Simulation summary

crystal, case, method, remark, result
otherwise H-covered Si(001)-2×1, "reaction SiHCl3(g) → SiCl3* + H* (dissociative adsorption; SiCl3 goes to the Si atom and H to the Ge atom) at the two atoms of one dimer (bare Si and bare Ge), 2.36 nm² cell", r2SCAN+rVV10, -, zero-point correction to the activation barrier (from the adsorbed state) -0.03 eV; zero-point correction to the transition-state energy (relative to the separated reactants) -0.02 eV; zero-point correction to the adsorption energy before reaction 0.01 eV; zero-point correction to the reaction energy (from the separated reactants to the product) 0.01 eV
Ge(111) with each top-layer Ge atom bearing one H, "reaction Ge-H* + Hf(NMe2)4 → Ge-Hf(NMe2)3* + HNMe2 (ligand exchange on a hydrogen-ended surface), slab model with a 1.25 nm² lateral cell", r2SCAN+rVV10, -, zero-point correction to the activation barrier (from the adsorbed state) -0.03 eV; zero-point correction to the transition-state energy (relative to the separated reactants) -0.02 eV; zero-point correction to the adsorption energy before reaction 0.01 eV; zero-point correction to the reaction energy (from the separated reactants to the separated products) 0.12 eV
"Si(001) 2×1 surface, H-terminated away from the reaction site, with one As atom immediately beneath the site", "reaction Ge2H6(g) → GeH3* + GeH3* (dissociative adsorption) at the two atoms of one dimer (bare Si and bare Si), slab model with a 2.36 nm² lateral cell", r2SCAN+rVV10, -, zero-point correction to the activation barrier (from the adsorbed state) -0.06 eV; zero-point correction to the transition-state energy (relative to the separated reactants) -0.04 eV; zero-point correction to the adsorption energy before reaction 0.02 eV; zero-point correction to the reaction energy (from the separated reactants to the product) 0.03 eV
amorphous InGaZnO4 with 6.9 OH per nm², "reaction O-GaEt2* + H2O → O-GaEt(OH)* + C2H6 (co-reactant's ligand exchange; following O-H* + GaEt3 → O-GaEt2* + C2H6; the grafted Ga is bonded to two O of the surface), 1.16 nm² cell", r2SCAN+rVV10, one patch of a glass that a learned potential made; other bonds change too, zero-point correction to the activation barrier (from the adsorbed state) -0.09 eV; zero-point correction to the adsorption energy before reaction 0.10 eV